DFT results

orthorhombic ruthenium diboride, Nb(Ru), 1-in-8 replacement
functional: LDA
remark: doubtful: it includes the strain energy of another functional's geometry
substitutional energy: -0.39 eV

B2 W₀.₅Mo₀.₅ (space group Pm-3m, no. 221), Nb(W), 1-in-16 replacement
functional: PET-OMAD-S (machine-learned potential)
substitutional energy: -0.35 eV

Ca₃HfZr₂N₆ (space group C2/m, no. 12), Ge(N) (next to 3 Ca, 2 Hf and 1 Zr), 1-in-18 replacement
functional: HSE06
remark: doubtful: it includes the strain energy of another functional's geometry
substitutional energy: 6.53 eV

Li₈N₂Te (space group I4₁md, no. 109), As(Te), 1-in-4 replacement
functional: r2SCAN+D3(BJ)-ATM
substitutional energy: 1.89 eV

CaNbIr₂Al (space group I-4m2, no. 119), Sn(Al), 1-in-5 replacement
functional: PET-MAD-S 1.6 (machine-learned potential)
substitutional energy: 0.74 eV

LaZrTaN₃ (space group P2₁/m, no. 11), P(N) (4-fold site), 1-in-12 replacement
functional: optPBE-vdW
substitutional energy: 2.49 eV

cubic perovskite barium zirconate, Nb(Zr), 1-in-8 replacement
functional: PET-OMat-S (machine-learned potential)
substitutional energy: 2.39 eV

InB₂P₂As (space group P3m1, no. 156), Se(As), 1-in-4 replacement
functional: r2SCAN
substitutional energy: 1.27 eV